Task: estimate the B3LYP-D4/C-PCM with 12 explicit outer waters result for the aqueous [La(SO₄)(H₂O)₈]⁺ ion (capped square antiprismatic, singlet, ligand bound by 1 sulfuryl O; ligand, in any protonation state: sulfate).
Answer: mean La–ligand bond length via the sulfuryl O donors 2.513 Å, mean La–O(H2O) bond length 2.693 Å, number of hydrogen bonds donated to outer-sphere water molecules 13 and number of H-bonds accepted by the solute from the outer waters 9